Task: estimate the DFT (r2SCAN) result for Ba$_{2}$Si [Pnma].
Answer: mean atomic volume 38.6 Å3/atom

Task: estimate the DFT (PBEsol) result for the (010) CoIn$_{2}$ surface [Fddd] (4.7 Å film).
Answer: net spin moment 0.27 μB/atom

Task: estimate the WC result for the (100) surface of Rh3Sn [I4/mmm] (4.0 Å film).
Answer: calculated band gap 0.00 eV

Q: What does HISS give for Y$_{2}$Cu$_{2}$GeSn [P3m1]?
A: The calculated band gap is 0.00 eV.

Q: What does DFT (r2SCAN) give for Ag on the Ti site in orthorhombic perovskite CaTiO$_{3}$ (1 in 8)?
A: The calculated highest occupied to lowest unoccupied eigenvalue gap is 0.000 eV.

Q: What does DFT (PBEsol) give for Cd$_{3}$SSe$_{2}$ [Cc]?
A: The formation energy per atom is -0.59 eV/atom.

Q: What does DFT (r2SCAN) give for a neutral Pt-on-Pd antisite defect (5-fold site) in Ca$_{2}$PtPd$_{3}$Al$_{4}$ [P$\bar{4}$m2] (30-atom cell)?
A: The density of electronic states g(E) within roughly 0.4 eV on either side of the Fermi level is 0.452 states/eV per atom.

Q: What does hybrid DFT (HSE06) give for zinc-blende BeSe?
A: The calculated largest energy gap near the Fermi level is 3.469 eV and the calculated highest occupied to lowest unoccupied eigenvalue gap is 3.469 eV.
Experiment gives BeSe (F-43m) a band gap of 4.3 eV (adamantine, 300 K).

Task: estimate the r2SCAN+SOC result for the (11$\bar{2}$0) La$_{2}$GaTe surface [R$\bar{3}$m] (10.8 Å film) (remark: doubtful: it includes the strain energy of another functional's geometry).
Answer: E$_{surf}$ 0.88 J/m2

Q: What does DFT (r2SCAN) give for the (100) Ti$_{2}$Co$_{2}$Al surface [P4/mbm] (6.8 Å film)?
A: The average nearest-neighbor distance is 2.434 Å, the slab thickness between the outermost nuclei is 5.415 Å and the shortest interatomic distance d$_{min}$ is 2.343 Å.

Q: What does DFT (r2SCAN) give for the (110) SrCaZnAs$_{2}$ surface [Cmc2$_{1}$] (8.2 Å film)?
A: The ionization potential is 3.31 eV.

Task: estimate the DFT (r2SCAN) result for La on the Gd site in GdNi$_{2}$ [Fd$\bar{3}$m] (1 in 8) (remark: doubtful: it includes the strain energy of another functional's geometry).
Answer: energy of substitution 0.24 eV